First-principles data

When the dissociation step CF3CO(ad) → CF3(ad) + CO(ad) on Rh(111) precovered with 4.0 × 10¹⁴ CO/cm² (surface cell area 1.01 nm²) is calculated with rev-vdW-DF2, the d(C–C) at the saddle point for the bond being cleaved is 2.02 Å, the imaginary frequency of the transition state (magnitude, rigid slab) is 365 cm^-1, the q_ads(TS), net Bader charge is -0.44 e and the ZPE(TS) − ZPE(reactant state) is -0.06 eV. We ran rev-vdW-DF2 on the reaction cyclo[C(CC)CCCHCHCH]* → cyclo[CCCCHCHCH]* + C2* on Ru(10-15) and found that its d(C–C) at the saddle point for the bond being cleaved is 2.05 Å, its imaginary frequency of the transition state (magnitude, rigid slab) is 512 cm^-1, its q_ads(TS), net Bader charge is -1.70 e and its ZPE(TS) − ZPE(reactant state) is -0.09 eV. We ran rev-vdW-DF2 on the surface reaction CHCHC(a) → CHC(a) + CH(a) over Al-terminated TiAl(110) (γ phase) and found that its d(C–C) at the saddle point for the bond being cleaved is 2.00 Å, its imaginary frequency of the transition state (magnitude, rigid slab) is 386 cm^-1, its q_ads(TS), net Bader charge is -3.79 e and its ZPE(TS) − ZPE(reactant state) is -0.06 eV. We ran rev-vdW-DF2 on the dissociation of adsorbed C2 into 2 C adatoms on Co/Si-terminated CoSi2(110) (remark: the surface itself rearranges) and found that its d(C–C) at the saddle point for the bond being cleaved is 2.17 Å, its imaginary frequency of the transition state (magnitude, rigid slab) is 47 cm^-1, its q_ads(TS), net Bader charge is -3.24 e and its ZPE(TS) − ZPE(reactant state) is -0.06 eV. We ran rev-vdW-DF2 on ring cleavage of surface-bound cyclo[C(C)CHCHCHCHCH] to give the open-chain species CHCHCHCHCHCC* on Mo(110) and found that its d(C–C) at the saddle point for the bond being cleaved is 1.99 Å, its imaginary frequency of the transition state (magnitude, rigid slab) is 379 cm^-1, its q_ads(TS), net Bader charge is -1.97 e and its ZPE(TS) − ZPE(reactant state) is -0.06 eV. When the elementary step CCN* + * → CN* + C* on Ir(111) is calculated with rev-vdW-DF2, the d(C–C) at the saddle point for the bond being cleaved is 1.83 Å, the imaginary frequency of the transition state (magnitude, rigid slab) is 312 cm^-1, the q_ads(TS), net Bader charge is -0.65 e and the ZPE(TS) − ZPE(reactant state) is -0.06 eV. When the surface reaction CCHC(CHC)CHC_ads → CCHCCHC_ads + CHC_ads over Co(0001) is calculated with rev-vdW-DF2, the d(C–C) at the saddle point for the bond being cleaved is 2.03 Å, the imaginary frequency of the transition state (magnitude, rigid slab) is 396 cm^-1, the q_ads(TS), net Bader charge is -1.81 e and the ZPE(TS) − ZPE(reactant state) is -0.09 eV. We ran rev-vdW-DF2 on the elementary step CH3CH* → CH3* + CH* over the Si termination of hexagonal MoSi2(10-11) and found that its d(C–C) at the saddle point for the bond being cleaved is 2.06 Å, its imaginary frequency of the transition state (magnitude, rigid slab) is 500 cm^-1, its q_ads(TS), net Bader charge is -1.36 e and its ZPE(TS) − ZPE(reactant state) is -0.10 eV.